Simulation summary

When the Σ7 (321)[-111] symmetric tilt grain boundary in rock-salt TiN is calculated with PBEsol (remark: not checked against measurements), the GB energy is 2.554 J/m^2.

When a Ga atom (bonded to 5 O; 3.82 Å from the defect) at interstitial H (charge -1; as H on metal; nearest metals Zn at 1.6 Å, In at 1.9 Å, In at 3.0 Å, Zn at 3.3 Å and Zn at 3.3 Å) in amorphous 2:2:1 indium-gallium-zinc oxide is calculated with r2SCAN (remark: such values missed their lab check; a learned potential made the glass; usually not the lowest form at this charge; includes a lasting rearrangement of the glass), the ⁷¹Ga QCC (C_Q) is -9.8 MHz and the quadrupolar asymmetry parameter ηQ is 0.67.

When wurtzite-type GaN with zinc substituted on 16.7% and silicon on 16.7% of the cation sites ((0001) film, biaxial strain ε = +2%, one quasi-random cation arrangement in a Ga32Zn8Si8N48 cell) is calculated with LDA (remark: not checked against measurements), the square of the thickness-mode electromechanical coupling factor kt is 2.9 %.

We ran r²SCAN+rVV10 on the reaction C11H19O2* + H* → Hthd at a full inhibitor layer of 2,2,6,6-tetramethyl-3,5-heptanedione (enol) (bound by Hthd + OH* → C11H19O2* + H2O; 1.7 per nm²) on a-HfO2 with an OH site density of 6.7 sites/nm² (surface cell area 1.19 nm²) (remark: one patch of a glass that a learned potential made) and found that its atoms-in-molecules (AIM) charge of the reacting Hf atom at the transition state is 2.71 e and its atoms-in-molecules (AIM) charge of the reacting H atom at the transition state is 0.67 e.

When Li in solid solution in Rh (Fm-3m) is calculated with optB86b-vdW on r²SCAN geometries (remark: the same calculation in r2SCAN missed its lab check on differences between solutes), the equilibrium activation energy for diffusion by the vacancy mechanism, relative to its most stable site is 3.65 eV.

When gaseous tBuSH (name: tert-butanethiol) is calculated with binary-encounter-Bethe (BEB) theory on Hartree-Fock orbitals with an ωB97M-V threshold (remark: not checked against measurements), the total ionization cross section at an incident electron energy of 70 eV is 14.5 Å², the total ionization cross section at an incident electron energy of 100 eV is 14.0 Å², the total ionization cross section at an incident electron energy of 200 eV is 10.9 Å², the total ionization cross section at an incident electron energy of 500 eV is 6.30 Å² and the total ionization cross section at an incident electron energy of 1000 eV is 3.79 Å².

When CF4 on the (0001) surface of cobalt is calculated with optB88-vdW//rev-vdW-DF2 (remark: the same calculation in rev-vdW-DF2 missed its lab check), the adsorption energy, with more negative values meaning stronger binding is -0.21 eV and the ΔE_form with HF, CH4 and H2 gases as the energy reference is 2.24 eV.

When a vacuum-separated ZrO2 (100) slab containing 6 cation planes and constructed from the antipolar orthorhombic structure (space group Pbca) (O exchanged for NH on both surfaces at 1 per 27 Å² each, indexed to lattice parameters 10.1, 5.3 and 5.1 Å) is calculated with r²SCAN+rVV10 (remark: not checked against measurements), the interlayer relaxation between cation layers 1 and 2 relative to the bulk (numbered from the surface, averaged over both faces) is 9.0 %, the interlayer relaxation between cation layers 2 and 3 relative to the bulk (numbered from the surface, averaged over both faces) is -0.2 % and the interlayer relaxation between cation layers 3 and 4 relative to the bulk (numbered from the surface, averaged over both faces) is 0.4 %.